Simulation summary

## PuTe (Fm-3m), (110) surface, 6.5 Å film
r²SCAN results
DOS within ~0.2 eV of E_F: 1.100 states/eV per atom
spin polarization near the Fermi level: 90.97 %
highest spin moment of any atom: 5.719 μ_B

## In₂Mg(010) (Cm, no. 8), 10.0 Å thick layer
WC results
remark: doubtful
DOS within ~0.2 eV of E_F: 0.398 states/eV per atom

## InSnBi (P3m1), (11-20) surface, 5.1 Å film
r2SCAN+SOC results
DOS within ~0.2 eV of E_F: 0.275 states/eV per atom

## Au3Cu (Pm-3m)
OFR2 results
remark: doubtful
DOS within ~0.2 eV of E_F: 0.253 states/eV per atom

## FeNi₄Pd(100) (C2/m, no. 12), 7.5 Å thick layer
GGA-PBEsol results
DOS within ~0.2 eV of E_F: 1.153 states/eV per atom
spin polarization near the Fermi level: -70.67 %
highest spin moment of any atom: 2.829 μ_B

## BaRh₂Sn (P6₃/mmc, no. 194)
vdW-DF3-opt2 results
DOS within ~0.2 eV of E_F: 0.686 states/eV per atom

## Ag₂Al₂Sr(100) (I4/mmm, no. 139), 4.3 Å thick layer
r2SCAN+SOC results
remark: doubtful
DOS within ~0.2 eV of E_F: 0.682 states/eV per atom

## In₃Ir₂ (P3̄m1, no. 164)
v2-sregTM results
DOS within ~0.2 eV of E_F: 0.607 states/eV per atom